monoclinic HfO2(001) on amorphous SiO2, Hf atom (bonded to 7 O at 2.04 to 2.26 Å; 6.3 Å into the monoclinic HfO2 from the interface) in a stack by PBEsol ΔSCF on HSE06 geometries (remark: atoms' shifts narrowly missed their lab check; one small model of the interface; the frozen core made Hf's shifts 21% too large in test molecules) => Hf 4f core-electron binding energy (CEBE) minus its mean inside the monoclinic HfO₂ 0.00 eV, initial-state part of the Hf 4f shift (relative to the mean line inside the monoclinic HfO2) 0.00 eV, final-state (screening) part of the Hf 4f shift (relative to the mean line inside the monoclinic HfO2) 0.00 eV
HfO2 on GaN(0001), Hf atom (bonded to 8 O at 2.09 to 2.74 Å; 3.0 Å into the amorphous HfO2 from the interface at the N face (000-1) of GaN) in a stack by PBEsol ΔSCF on HSE06 geometries (remark: atoms' shifts narrowly missed their lab check; one small model of the interface; the frozen core made Hf's shifts 21% too large in test molecules) => Hf 4f XPS peak shift towards higher binding energy from the average position inside the amorphous HfO₂ 0.60 eV, initial-state contribution to the Hf 4f core-level shift relative to the mean line inside the amorphous HfO₂ 0.67 eV, Hf 4f final-state shift vs. the mean BE inside the a-HfO₂ layer -0.07 eV
o-Hf₀.₅Zr₀.₅O₂(100) on a-SiO₂, Hf atom (bonded to 6 O at 2.05 to 2.28 Å and 1 Si at 2.99 Å; 2.0 Å from the defect's centre; 1.4 Å into the orthorhombic Hf0.5Zr0.5O2 from the interface) at an O vacancy (charge 0; 0.3 Å into the orthorhombic Hf0.5Zr0.5O2 from the interface) in a stack by PBEsol ΔSCF on HSE06 geometries (remark: atoms' shifts narrowly missed their lab check; one small model of the interface; the alloy is an ordered stand-in; the frozen core made Hf's shifts 21% too large in test molecules) => core-level Hf 4f binding-energy shift (relative to the mean line inside the orthorhombic Hf0.5Zr0.5O2 without the defect) 0.03 eV, initial-state part of the Hf 4f shift (relative to the mean line inside the orthorhombic Hf0.5Zr0.5O2 without the defect) 0.11 eV, final-state relaxation contribution to the Hf 4f binding energy shift relative to the average for atoms inside pristine orthorhombic Hf₀.₅Zr₀.₅O₂ -0.08 eV
O-enriched TiN(001)/monoclinic HfO₂(010)/TiN(001) heterostructure (O excess of 3.7 nm⁻²), Hf atom (bonded to 1 N at 1.99 Å and 5 O at 2.04 to 2.36 Å; bonded to the added N; 3.0 Å into the monoclinic HfO2(010) from the electrode's outer plane) at interstitial N (1.7 Å into the monoclinic HfO2(010) from the electrode's outer plane) in a stack by PBEsol ΔSCF on r2SCAN geometries (remark: atoms' shifts narrowly missed their lab check; one small model of the interface; includes a wider rearrangement of the stack; the frozen core made Hf's shifts 21% too large in test molecules) => XPS binding-energy shift of Hf 4f from the same atom's defect-free value -0.99 eV, Hf 4f binding-energy shift excluding final-state screening, vs. the same atom with no defect -0.88 eV, final-state contribution to the Hf 4f core-level shift relative to the same atom without the defect -0.11 eV
monoclinic hafnium oxide (No. 14), O-Zr pair (Oᵢ–Zr_Hf), charge -2, atom: Hf with 8 O at 2.05 to 2.36 Å, 2.1 Å from the defect by PBEsol ΔSCF on r2SCAN geometries (remark: such values missed their lab check, which had only other elements; the frozen core may make Hf's shifts 10 to 20% too large) => Hf 4f core-level shift relative to the perfect crystal -0.62 eV
amorphous HfO2 on amorphous Al2O3, Hf atom (bonded to 6 O at 1.99 to 2.63 Å; 2.1 Å from the defect's centre; 2.8 Å into the amorphous HfO2 from the interface) at an O vacancy (charge 0; 1.7 Å into the amorphous HfO2 from the interface) in a stack by r2SCAN ΔSCF on HSE06 geometries (remark: atoms' shifts narrowly missed their lab check; one small model of the interface; the frozen core made Hf's shifts 21% too large in test molecules) => Hf 4f core-electron binding energy shift (ΔCEBE), zeroed at the interior average of the amorphous HfO₂ film without the defect 0.00 eV
alpha-quartz SiO2 (P3221), F on O's site next to Hf on Si's site, charge -1, atom: Hf with 3 O at 1.95 to 2.00 Å and 1 F at 1.97 Å, part of the defect by r2SCAN ΔSCF (remark: such values missed their lab check, which had only other elements; the frozen core may make Hf's shifts 10 to 20% too large) => Hf 4f binding energy minus that of hafnium substituting for silicon in charge state 0 -1.55 eV, Hf 4f BE shift due to initial-state effects, relative to the Hf-on-Si defect at q = 0 -1.30 eV, Hf 4f XPS shift due to final-state effects (referenced to hafnium substituting for silicon in the 0 charge state) -0.25 eV
amorphous HfO₂/amorphous In₃GaZn₂O₈ heterostructure, Hf atom (bonded to 6 O at 2.04 to 2.24 Å and 1 Hf at 3.73 Å; 2.1 Å from the defect's centre; 6.0 Å into the amorphous HfO2 from the interface) at an O vacancy (charge 0; 4.4 Å into the amorphous HfO2 from the interface) in a stack by r2SCAN ΔSCF on HSE06 geometries (remark: atoms' shifts narrowly missed their lab check; one small model of the interface; the frozen core made Hf's shifts 21% too large in test molecules) => XPS binding-energy shift of Hf 4f from the same atom's defect-free value -0.52 eV
single-layer MoS₂ with an amorphous HfO₂ overlayer, Hf atom (bonded to 7 O at 2.03 to 2.30 Å; 2.3 Å into the amorphous HfO2 from the interface) in a stack by PBEsol ΔSCF on HSE06+D3(BJ) geometries (remark: atoms' shifts narrowly missed their lab check; one small model of the interface; the frozen core made Hf's shifts 21% too large in test molecules) => Hf 4f XPS peak shift towards higher binding energy from the average position inside the amorphous HfO₂ 0.06 eV, initial-state contribution to the Hf 4f core-level shift relative to the mean line inside the amorphous HfO₂ 0.12 eV, Hf 4f final-state shift vs. the mean BE inside the a-HfO₂ layer -0.06 eV
amorphous HfO₂/amorphous InGaZn₄O₇ heterostructure, Hf atom (bonded to 5 O at 2.00 to 2.29 Å and 1 F at 2.12 Å; bonded to the added F; 0.4 Å into the amorphous HfO2 from the interface) at an O vacancy with added F (charge +1; 0.3 Å into the amorphous InGaZn4O7 from the interface) in a stack by r2SCAN ΔSCF on HSE06 geometries (remark: atoms' shifts narrowly missed their lab check; one small model of the interface; the frozen core made Hf's shifts 21% too large in test molecules) => XPS binding-energy shift of Hf 4f from the same atom's defect-free value 0.47 eV
HZO (HfZrO₄) (No. 7), vacancy-Ga pair (Vac_O–Ga_Hf), polar orthorhombic phase, Hf and Zr in alternate (001) planes, charge -1, on the O site with 2 Hf at 2.04 to 2.14 Å and 1 Zr at 2.17 Å, atom: Hf with 6 O at 2.01 to 2.24 Å, 2.2 Å from the defect by HSE06 ΔSCF on r2SCAN geometries (remark: such values missed their lab check, which had only other elements; the frozen core may make Hf's shifts 10 to 20% too large) => Hf 4f core-level shift relative to the perfect crystal -0.20 eV
amorphous La₂O₃/amorphous HfO₂ heterostructure, Hf atom (bonded to 6 O at 2.03 to 2.21 Å; 5.7 Å into the amorphous HfO2 from the interface) in a stack by HSE06 ΔSCF (remark: atoms' shifts narrowly missed their lab check; one small model of the interface; the frozen core made Hf's shifts 21% too large in test molecules) => Hf 4f XPS peak shift towards higher binding energy from the average position inside the amorphous HfO₂ 0.01 eV